DFT results

ErGa3/InP(110) contact / r2SCAN meta-GGA / interface energy E_int: 0.20 J m⁻²
Ba3V2O8(0001) [R-3m]/GaN(11-20) [P63mc] heterojunction / r2SCAN+rVV10 with HSE06 band edges / VBO (Ba3V2O8 relative to GaN): -2.00 eV / CBO (Ba3V2O8 relative to GaN): 0.14 eV